Computed values

According to r²SCAN+rVV10, a Mg interstitial defect (Mg_i) in monoclinic Cd2 Se1 Te3 Zn2 (space group No. 5) has a V(host + one Mg atom) − V(host) of 22.3 Å^3 and a change in total magnetic moment of the cell on adding one Mg atom of 0.00 Bohr magnetons.